First-principles data

Within r2SCAN+rVV10, BaGeP [Pmma] is found to have a bare plasma frequency ωpl of 3.69 eV, a root-mean-square Fermi velocity of 6.48 ×10⁵ m/s, a bulk resistivity × electron mean free path of 24.9 ×10⁻¹⁶ Ω m², a min. plasma freq. of 2.50 eV, a max. plasma freq. of 4.62 eV and a figure of merit ρλ along the optimal transport axis of 18.9 ×10⁻¹⁶ Ω m².
Within r²SCAN, La2NiAu3 [Pmm2] is found to have a bare plasma frequency ωpl of 4.20 eV, a root-mean-square Fermi velocity of 4.75 ×10⁵ m/s, a bulk resistivity × electron mean free path of 14.1 ×10⁻¹⁶ Ω m², a min. plasma freq. of 3.87 eV, a max. plasma freq. of 4.43 eV and a figure of merit ρλ along the optimal transport axis of 12.0 ×10⁻¹⁶ Ω m².
Y3Co4Si4 [I-43m] was studied in r²SCAN, where its bare plasma frequency ωpl equals 2.10 eV, its root-mean-square Fermi velocity equals 2.62 ×10⁵ m/s and its bulk resistivity × electron mean free path equals 31.2 ×10⁻¹⁶ Ω m².
Within r²SCAN, IrPd2Zn5 [I4/mmm] is found to have a bare plasma frequency ωpl of 5.45 eV, a root-mean-square Fermi velocity of 7.97 ×10⁵ m/s, a bulk resistivity × electron mean free path of 13.7 ×10⁻¹⁶ Ω m², a min. plasma freq. of 5.16 eV, a max. plasma freq. of 5.60 eV and a figure of merit ρλ along the optimal transport axis of 13.3 ×10⁻¹⁶ Ω m².
Within r²SCAN, Mn2Pd5Au5 [C2/m] is found to have a bare plasma frequency ωpl of 5.28 eV, a root-mean-square Fermi velocity of 7.66 ×10⁵ m/s, a bulk resistivity × electron mean free path of 14.5 ×10⁻¹⁶ Ω m², a min. plasma freq. of 5.19 eV, a max. plasma freq. of 5.42 eV and a figure of merit ρλ along the optimal transport axis of 14.1 ×10⁻¹⁶ Ω m².
Within r²SCAN, Y4GaCTe [Cmcm] is found to have a bare plasma frequency ωpl of 2.07 eV, a root-mean-square Fermi velocity of 2.72 ×10⁵ m/s, a bulk resistivity × electron mean free path of 33.2 ×10⁻¹⁶ Ω m², a min. plasma freq. of 1.83 eV, a max. plasma freq. of 2.27 eV and a figure of merit ρλ along the optimal transport axis of 27.6 ×10⁻¹⁶ Ω m².
Within r²SCAN, Sc4AgAl3 [P4/mmm] is found to have a bare plasma frequency ωpl of 3.07 eV, a root-mean-square Fermi velocity of 3.05 ×10⁵ m/s, a bulk resistivity × electron mean free path of 19.0 ×10⁻¹⁶ Ω m², a min. plasma freq. of 2.60 eV, a max. plasma freq. of 3.29 eV and a figure of merit ρλ along the optimal transport axis of 16.1 ×10⁻¹⁶ Ω m².
LaZn2Sn2 [I4/mmm] was studied in r²SCAN, where its bare plasma frequency ωpl equals 4.99 eV, its root-mean-square Fermi velocity equals 7.34 ×10⁵ m/s, its bulk resistivity × electron mean free path equals 15.3 ×10⁻¹⁶ Ω m², its min. plasma freq. equals 4.21 eV, its max. plasma freq. equals 6.27 eV and its figure of merit ρλ along the optimal transport axis equals 10.0 ×10⁻¹⁶ Ω m².